Computed values

formula; case; method; remark; O-Hf bond length (min) [angstrom]; largest bond length d(O–Hf) [angstrom]; O–Si(ads) bond length [angstrom]
OH-terminated m-HfO₂(001) (7.6 bridging OH nm⁻²); "surface O atom (bonded to 2 Hf, and to Si of the adsorbate; 0.7 Å below the adsorbate-free surface's top heavy atom; one of 2 alike) beside the adsorbed product of the step O-H* + Si2Cl6 → O-Si(SiCl3)Cl2* + HCl (SiCl3 = trichlorosilyl), areal coverage of 0.95 per square nanometer"; r2SCAN+rVV10; the product may have lower forms; 2.13; 2.20; 1.72